First-principles data

* Fe2Si in P-3m1: r2SCAN meta-GGA square root of the per-axis mean-square displacement (MSD) of Fe at 0 K 0.036 Å, square root of the per-axis mean-square displacement (MSD) of Si at 0 K 0.045 Å
* BOS in P1, No. 1, electrons: HSE06 + SOC S (300 K, doping 1e+18 cm⁻³) -684 μV/K, S (300 K, doping 1e+19 cm⁻³) -486 μV/K, S (300 K, doping 1e+20 cm⁻³) -288 μV/K, S (300 K, doping 1e+21 cm⁻³) -94 μV/K
* MgTi2O2(PO4)2 in P2_1/c, No. 14, at T = 600 K: r2SCAN meta-GGA single-grain lattice thermal conductivity κl (a axis, 100 nm grain) 2.9 W/m·K, intragrain lattice thermal conductivity along b for a grain size of 100 nm 2.7 W/m·K, κL along c in a single 100 nm grain 2.8 W/m·K
* AuRhS2 in C2/c, No. 15, at T = 300 K: r2SCAN meta-GGA phonon frequency at 50% of cumulative κ_lat (grain size 100 nm) 109 1/cm, phonon frequency at 90% of cumulative κ_lat (grain size 100 nm) 191 1/cm
* Bi2FeInO6 in R3, No. 146, at T = 300 K: r²SCAN+U lattice component of thermal conductivity (κl) 2.9 W/m·K, lattice thermal conductivity κ_pure of isotopically pure material 3.0 W/m·K, κL at 100 nm grain size 2.1 W/m·K, lattice thermal diffusivity αL 1.2 mm²/s, CV per unit volume 2.55 MJ/(m³ K), anharmonic phonon linewidth as a percentage of phonon frequency (weighted by heat capacity) 5.2
* Cu2MgSnTe4 in I-42m, No. 121, holes: HSE06 + SOC maximum S²σ/τ at 300 K 5.2 ×10¹⁰ W/(m K² s), maximum S²σ/τ at 600 K 17 ×10¹⁰ W/(m K² s), maximum S²σ/τ at 900 K 33 ×10¹⁰ W/(m K² s)
* PdSe6Br2 in P-1, No. 2, at T = 600 K: r²SCAN+rVV10 single-grain lattice thermal conductivity κl (a axis, 100 nm grain) 0.34 W/m·K, intragrain lattice thermal conductivity along b for a grain size of 100 nm 0.58 W/m·K, κL along c in a single 100 nm grain 0.64 W/m·K
* SrTe3O8 in P42/m: r2SCAN meta-GGA nearest-neighbour bond length d(Te–O) 1.93 Å, nearest-neighbour bond length d(Sr–O) 2.53 Å
* zinc-blende CdTe in F-43m: HSE06 + SOC number density of carriers of each sign without doping at 900 K 5.9e+15 cm^-3
* Ba3SnP3 in P2_1/c, No. 14, at T = 300 K: r²SCAN+rVV10 lattice component of thermal conductivity (κl) 0.77 W/m·K, lattice thermal conductivity κ_pure of isotopically pure material 0.77 W/m·K, κL at 100 nm grain size 0.63 W/m·K, lattice thermal diffusivity αL 0.62 mm²/s, CV per unit volume 1.25 MJ/(m³ K), anharmonic phonon linewidth as a percentage of phonon frequency (weighted by heat capacity) 3.3
* pekovite (SrSi2B2O8), holes: HSE06 + SOC (remark: The holes are so heavy that they may hop rather than move in bands, which the calculation assumes) S (900 K, doping 1e+18 cm⁻³) 875 μV/K, S (900 K, doping 1e+19 cm⁻³) 677 μV/K, S (900 K, doping 1e+20 cm⁻³) 478 μV/K, S (900 K, doping 1e+21 cm⁻³) 278 μV/K
* NbPtGa in F-43m, holes: HSE06 + SOC maximum S²σ/τ at 300 K 22 ×10¹⁰ W/(m K² s), maximum S²σ/τ at 600 K 60 ×10¹⁰ W/(m K² s), maximum S²σ/τ at 900 K 98 ×10¹⁰ W/(m K² s)